DFT results

## Ni$_{3}$Pd$_{2}$CoFe$_{2}$ (Pmm2, no. 25)
PET-OMat-S (machine-learned potential) results
formation energy: -0.04 eV/atom

## HfPtSe2Te2 (P3m1)
rVV10 results
formation energy: -0.66 eV/atom

## LaLiGeP$_{2}$ (Pmmm, no. 47)
PBEsol results
formation energy: -0.78 eV/atom

## Bi$_{2}$Al$_{2}$Pb$_{3}$BaO$_{12}$ (I4mm, no. 107)
PBE results
formation energy: -1.52 eV/atom